First-principles data

- Mg1 N1 Sc2 (P63/mmc, no. 194): DFT (PBEsol) density ρ 3.05 g/cc, E_hull (compound itself excluded from the hull) 30 meV per atom, N(E_F) 1.01 per eV per atom
- As27 Ga26 Re1 (F-43m, no. 216): r2SCAN with spin-orbit coupling bandgap computed using r2SCAN with SOC 0.48 eV
- Cr1 Ge24 Pt11 (P2/m, no. 10): DFT (r2SCAN) maximum on-site magnetic moment 2.76 μB, volume magnetization μ_0M 0.00 T, spin polarization ratio at the Fermi energy (absolute value) 0.00 %, min(E_non-FM) − E_FM -12 meV per magnetic atom
- ScGa3S6 (R3): hybrid DFT (HSE06) calculated band gap E_g 1.99 eV
- Ba2 Ni1 Sn6 (Amm2, no. 38): DFT (r2SCAN) atomic volume 30.3 A^3/atom
- Ag1 Ba1 Se3 Y1 (Cmcm, no. 63), (010)-oriented surface: r2SCAN+rVV10 surface energy 0.71 J/m²
- LiZnVO4 (R3): r2SCAN+U atomic volume 13.0 A^3/atom
- langasite-type La3Ga5SnO14: DD-RSH-CAM with spin-orbit coupling calculated band gap E_g 6.60 eV [observed: band gap = 4.6 eV (langasite family)]
- Ba2 Ga6 O11 (Pnnm, no. 58), (010)-oriented surface: DFT (r2SCAN) surface energy 1.20 J/m²
- Al1 In1 Li2 S4 (I-4, no. 82): r2SCAN+rVV10 density ρ 2.81 g/cc, E_hull (compound itself excluded from the hull) 1 meV per atom, crystal binding energy relative to isolated atoms 4.04 eV atom⁻¹
- B4 Mo3 Ti3 (Amm2, no. 38): DFT (r2SCAN) enthalpy of formation -0.71 eV atom⁻¹
- SnGe7Te8 (R3m): hybrid DFT (HSE06) calculated band gap E_g 0.55 eV
- Co2 Fe3 (I4/mmm, no. 139): DFT (r2SCAN) B_0 196 GPa
- Cu1 Se2 Tm1 (P3m1, no. 156): hybrid DFT (HSE06) (remark: 4f levels left out) calculated minimum vertical gap between the valence and conduction bands 2.51 eV, calculated SOC-corrected band gap 1.92 eV
- As1 Mg1 Na1 (P4/nmm, no. 129), (001)-oriented surface: band alignment in G0W0 (on r2SCAN's bands) IP (G0W0) 3.89 eV, G0W0 electron affinity of the most stable surface 1.50 eV
- stannite-type Cu2ZnGeS4: DFT (r2SCAN) magnetic moment per atom 0.00 μB per atom
- LiSbS (P4/nmm): HSE06+D3 density ρ 4.18 g/cc, E_hull (compound itself excluded from the hull) 59 meV per atom
- pyrophanite (MnTiO3) (R-3): r2SCAN+U enthalpy of formation -2.84 eV atom⁻¹ [observed: formation enthalpy = -1355.6 kJ/mol (298 K)]
- Al1 Ga1 Se4 Sr1 (P4/nbm, no. 125), (310)-oriented surface: DFT (r2SCAN) surface energy 0.38 J/m²
- La1 Nb8 O14 (Pbam, no. 55): DFT (r2SCAN) density ρ 6.51 g/cc, E_hull (compound itself excluded from the hull) 14 meV per atom, crystal binding energy relative to isolated atoms 6.92 eV atom⁻¹, N(E_F) 0.16 per eV per atom
- Ag3Hg2In3Te8 (P-4): r2SCAN+rVV10 B_0 44 GPa
- Mg2 O3 Zn1 (Cmc21, no. 36): hybrid DFT (HSE06) enthalpy of formation -2.32 eV atom⁻¹
- beta-K2SO4-type Tl2SeO4, (100)-oriented surface: r2SCAN+rVV10 (remark: perhaps lowered by a distortion) surface energy 0.28 J/m²
- InSiSe3 (R-3): r2SCAN+rVV10 enthalpy of formation -0.62 eV atom⁻¹